{"formula": "RbY2AgS4", "sg": "P-6m2", "xc": "PBEsol+SOC", "harmonic average of the effective mass of holes over crystal directions [m_0]": 1.474}